First-principles data

r2SCAN+D3(BJ)-ATM predicts that the (001) surface of Li2TiF6 (space group P42/mnm) (4.5 Å film) has an E_vac − E_CBM of 3.64 eV.

PBE predicts that Sc substituting for Ca in Li4CaCdGe2 (space group R-3m) (1 in 4) has an energy of substitution of -0.06 eV.